When CsRbLi2Zn2S4 (C2) is calculated with PBEsol, the mean electronic relative permittivity is 4.599 and the long-wavelength refractive index (mean over directions) is 2.144.
When Pt10InGa (C2/m) is calculated with PET-OMat-S (machine-learned potential), the transverse speed of sound in a polycrystal is 1.579 km/s and the elastic Debye temperature is 211.9 K.
We ran LDA on Mg4Zn4S5Se3 (P3m1) (remark: doubtful: it includes the strain energy of another functional's geometry) and found that its formation energy is -1.07 eV/atom.
We ran r²SCAN+D3(BJ) on AgGaTeS (I2_12_12_1) (remark: doubtful: it includes the strain energy of another functional's geometry) and found that its formation energy is -0.46 eV/atom.
Experimentally, CdGeAs2 (I-42d) has a band gap of 0.53 eV. We ran HISS on chalcopyrite cadmium germanium arsenide and found that its calculated band gap is 0.92 eV.
When VMn3Sn2C2 (P3m1) (lattice parameters set to VMn3Ga2C2 values) is calculated with r²SCAN, the mean distance to the nearest neighbour is 2.145 Å and the mean distance from the Sn site to its 12 nearest neighbours is 2.808 Å.
We ran PBEsol on MoTaNbC3 (P4mm) and found that its volume is 10.7 Å³/atom.
We ran PET-MAD-S 1.6 (machine-learned potential) on BeZn5S4Te2 (Cm) and found that its lowest optical phonon at the zone centre (negative if imaginary) is 49.40 cm⁻¹.
We ran r²SCAN on Lu3InS6 (R3) (lattice parameters set to Y3InS6 values) and found that its static dielectric constant is 18.9.
We ran GLLB-SC on Cd6TeS5 (Cm) (remark: doubtful) and found that its hole mass (harmonic mean over directions) is 0.527 m_e.
When Ta2NbC3 (Immm) is calculated with r²SCAN, the electron-phonon coupling constant λ is 0.909 and the electrons' mean free path at 300 K is 3.703 nm.
When FeGe2 (I4/mcm) is calculated with r²SCAN (remark: without LO-TO splitting), the highest zone-center phonon frequency is 308 cm-1.
We ran r²SCAN on MgCd2O3 (P-3m1) and found that its lowest optical phonon at the zone centre (negative if imaginary) is 98.02 cm⁻¹, its mean lattice thermal conductivity at 300 K is 6.363 W/(m K), its lattice thermal conductivity across the c axis at 300 K is 6.468 W/(m K), its lattice thermal conductivity along the c axis at 300 K is 6.152 W/(m K) and its mean lattice thermal conductivity at 300 K with a single isotope of each element is 6.474 W/(m K).
When Be3MgSeTe3 (R3m) is calculated with PBEsol, the hole mass (harmonic mean over directions) is 0.420 m_e, the shear modulus (Hill average) is 26.89 GPa, the Young's modulus (Hill average) is 69.23 GPa, the elastic constant C11 is 95.28 GPa and the elastic constant C12 is 31.30 GPa.
When PtNi5 (P4/mmm) is calculated with r²SCAN, the net magnetic moment is 0.68 μB/atom.
As measured, unstrained Cu2ZnSiS4 (wurtz-stannite, Pmn21) has a smallest direct gap of 3.32 eV (300 K). We ran HSE06 on Cu2ZnSiS4 (copper zinc silicon sulfide) (Pc) (uniaxial ε_[100] = +2%, ε⊥ = 0) and found that its calculated smallest direct gap is 2.914 eV, its energy relative to the unstrained cell is 3.491 meV/atom and its uniaxial stress, positive in tension is 3.009 GPa.